When a (2-1-11)-oriented surface of Ta6CN2 in P-31m is calculated with DFT (r2SCAN), the surface energy γ is 3.01 J/m^2.

When a (100)-oriented surface of TbCdSn2 in P4/mmm is calculated with DFT (r2SCAN), the surface energy γ is 0.74 J/m^2.